Simulation summary

We ran DFT-r2SCAN on the 197Au Mössbauer resonance in Mg$_{2}$AuAl [P6$_{3}$/mmc] and found that its quadrupole splitting (Au) is 0.90 mm/s, its field gradient Vzz (Au) is 8.50 ×10²¹ V/m² and its field gradient's asymmetry (Au) is 0.00. We ran DFT-r2SCAN on the 193Ir Mössbauer resonance in Ti$_{2}$RhIr [Cmmm] and found that its quadrupole splitting (Ir) is 0.91 mm/s, its field gradient Vzz (Ir) is 5.76 ×10²¹ V/m² and its field gradient's asymmetry (Ir) is 0.35. When the 197Au Mössbauer resonance in Hf$_{6}$AuSb$_{2}$ [P-62m] is calculated with DFT-r2SCAN, the quadrupole splitting (Au) is 0.60 mm/s, the field gradient Vzz (Au) is 5.67 ×10²¹ V/m² and the field gradient's asymmetry (Au) is 0.00. When the Mössbauer signal from 197Au nuclei in AuBa3N [P21/m, no. 11] is calculated with r2SCAN+rVV10, the quadrupole splitting (Au) is -2.09 mm/s, the field gradient Vzz (Au) is -19.7 ×10²¹ V/m² and the field gradient's asymmetry (Au) is 0.08.